brownmillerite Ca2Cr2O5 by r2SCAN+U → square root of the per-axis mean-square displacement (MSD) of Ca at 298 K 0.083 Å, square root of the per-axis mean-square displacement (MSD) of Cr at 298 K 0.065 Å, square root of the per-axis mean-square displacement (MSD) of O at 298 K 0.090 Å
L-SbOF (Pnma) by r2SCAN+rVV10 → square root of the per-axis mean-square displacement (MSD) of Sb at 298 K 0.099 Å, square root of the per-axis mean-square displacement (MSD) of O at 298 K 0.125 Å, square root of the per-axis mean-square displacement (MSD) of F at 298 K 0.156 Å
LiAlSi (F-43m) by r²SCAN → square root of the per-axis mean-square displacement (MSD) of Li at 298 K 0.117 Å, square root of the per-axis mean-square displacement (MSD) of Al at 298 K 0.082 Å, square root of the per-axis mean-square displacement (MSD) of Si at 298 K 0.078 Å
Bi2SnTe4 (R-3m) by r2SCAN+rVV10 → square root of the per-axis mean-square displacement (MSD) of Bi at 298 K 0.121 Å, square root of the per-axis mean-square displacement (MSD) of Sn at 298 K 0.121 Å, square root of the per-axis mean-square displacement (MSD) of Te at 298 K 0.106 Å
Na3RuO4 (C2/m) by r²SCAN → square root of the per-axis mean-square displacement (MSD) of Na at 298 K 0.116 Å, square root of the per-axis mean-square displacement (MSD) of Ru at 298 K 0.063 Å, square root of the per-axis mean-square displacement (MSD) of O at 298 K 0.081 Å
BaLaGa3O7 (Cmm2) by r²SCAN → square root of the per-axis mean-square displacement (MSD) of Ba at 298 K 0.088 Å, square root of the per-axis mean-square displacement (MSD) of La at 298 K 0.085 Å, square root of the per-axis mean-square displacement (MSD) of Ga at 298 K 0.075 Å, square root of the per-axis mean-square displacement (MSD) of O at 298 K 0.100 Å
BaGeN2 (Cmce) by r²SCAN → square root of the per-axis mean-square displacement (MSD) of Ba at 298 K 0.094 Å, square root of the per-axis mean-square displacement (MSD) of Ge at 298 K 0.073 Å, square root of the per-axis mean-square displacement (MSD) of N at 298 K 0.097 Å
Y2ZnMnO6 (P21/c) by r2SCAN+U → square root of the per-axis mean-square displacement (MSD) of Y at 298 K 0.067 Å, square root of the per-axis mean-square displacement (MSD) of Zn at 298 K 0.072 Å, square root of the per-axis mean-square displacement (MSD) of Mn at 298 K 0.055 Å, square root of the per-axis mean-square displacement (MSD) of O at 298 K 0.075 Å
Gd5Lu3O12 (I212121) by r²SCAN → square root of the per-axis mean-square displacement (MSD) of Gd at 298 K 0.063 Å, square root of the per-axis mean-square displacement (MSD) of Lu at 298 K 0.064 Å, square root of the per-axis mean-square displacement (MSD) of O at 298 K 0.076 Å
HfMn6Ge6 (P6/mmm) by r²SCAN → square root of the per-axis mean-square displacement (MSD) of Hf at 298 K 0.069 Å, square root of the per-axis mean-square displacement (MSD) of Mn at 298 K 0.061 Å, square root of the per-axis mean-square displacement (MSD) of Ge at 298 K 0.070 Å
Mg2SiO4 (Fddd) by r²SCAN → square root of the per-axis mean-square displacement (MSD) of Mg at 298 K 0.094 Å, square root of the per-axis mean-square displacement (MSD) of Si at 298 K 0.062 Å, square root of the per-axis mean-square displacement (MSD) of O at 298 K 0.083 Å
RbBe2P3O10 (C2/c) by r²SCAN → square root of the per-axis mean-square displacement (MSD) of Rb at 298 K 0.153 Å, square root of the per-axis mean-square displacement (MSD) of Be at 298 K 0.094 Å, square root of the per-axis mean-square displacement (MSD) of P at 298 K 0.085 Å, square root of the per-axis mean-square displacement (MSD) of O at 298 K 0.106 Å
La2CoHfO6 (P21/c) by r2SCAN+U → square root of the per-axis mean-square displacement (MSD) of La at 298 K 0.075 Å, square root of the per-axis mean-square displacement (MSD) of Co at 298 K 0.069 Å, square root of the per-axis mean-square displacement (MSD) of Hf at 298 K 0.061 Å, square root of the per-axis mean-square displacement (MSD) of O at 298 K 0.086 Å
Pr2Br5 (P21/m) by r2SCAN+rVV10 → square root of the per-axis mean-square displacement (MSD) of Pr at 298 K 0.108 Å, square root of the per-axis mean-square displacement (MSD) of Br at 298 K 0.118 Å
Ba2Sr(BO3)2 (R-3m) by r²SCAN → square root of the per-axis mean-square displacement (MSD) of Ba at 298 K 0.098 Å, square root of the per-axis mean-square displacement (MSD) of Sr at 298 K 0.084 Å, square root of the per-axis mean-square displacement (MSD) of B at 298 K 0.088 Å, square root of the per-axis mean-square displacement (MSD) of O at 298 K 0.112 Å
CuTaS3 (Pnma) by r²SCAN → square root of the per-axis mean-square displacement (MSD) of Cu at 298 K 0.101 Å, square root of the per-axis mean-square displacement (MSD) of Ta at 298 K 0.082 Å, square root of the per-axis mean-square displacement (MSD) of S at 298 K 0.088 Å
LiBiPd2O4 (P4/nmm) by r²SCAN → square root of the per-axis mean-square displacement (MSD) of Li at 298 K 0.105 Å, square root of the per-axis mean-square displacement (MSD) of Bi at 298 K 0.081 Å, square root of the per-axis mean-square displacement (MSD) of Pd at 298 K 0.075 Å, square root of the per-axis mean-square displacement (MSD) of O at 298 K 0.086 Å
BaIn2As2 (P2/m) by r2SCAN+rVV10 → square root of the per-axis mean-square displacement (MSD) of Ba at 298 K 0.111 Å, square root of the per-axis mean-square displacement (MSD) of In at 298 K 0.104 Å, square root of the per-axis mean-square displacement (MSD) of As at 298 K 0.097 Å
Na2CaP4O12 (P4/nbm) by r²SCAN → square root of the per-axis mean-square displacement (MSD) of Na at 298 K 0.134 Å, square root of the per-axis mean-square displacement (MSD) of Ca at 298 K 0.085 Å, square root of the per-axis mean-square displacement (MSD) of P at 298 K 0.074 Å, square root of the per-axis mean-square displacement (MSD) of O at 298 K 0.094 Å
HoOF (R-3m) by r²SCAN → square root of the per-axis mean-square displacement (MSD) of Ho at 298 K 0.061 Å, square root of the per-axis mean-square displacement (MSD) of O at 298 K 0.072 Å, square root of the per-axis mean-square displacement (MSD) of F at 298 K 0.086 Å
PdAs2 (C2/c) by r²SCAN → square root of the per-axis mean-square displacement (MSD) of Pd at 298 K 0.082 Å, square root of the per-axis mean-square displacement (MSD) of As at 298 K 0.079 Å
MgTe2O5 (Pbcn) by r²SCAN → square root of the per-axis mean-square displacement (MSD) of Mg at 298 K 0.086 Å, square root of the per-axis mean-square displacement (MSD) of Te at 298 K 0.080 Å, square root of the per-axis mean-square displacement (MSD) of O at 298 K 0.107 Å
LiMnF4·H2O (Pnma) by r2SCAN+U → square root of the per-axis mean-square displacement (MSD) of Li at 298 K 0.132 Å, square root of the per-axis mean-square displacement (MSD) of Mn at 298 K 0.081 Å, square root of the per-axis mean-square displacement (MSD) of O at 298 K 0.128 Å, square root of the per-axis mean-square displacement (MSD) of H at 298 K 0.204 Å, square root of the per-axis mean-square displacement (MSD) of F at 298 K 0.119 Å
Mg2MnAl3S8 (R-3m) by r²SCAN → square root of the per-axis mean-square displacement (MSD) of Mg at 298 K 0.097 Å, square root of the per-axis mean-square displacement (MSD) of Mn at 298 K 0.090 Å, square root of the per-axis mean-square displacement (MSD) of Al at 298 K 0.096 Å, square root of the per-axis mean-square displacement (MSD) of S at 298 K 0.095 Å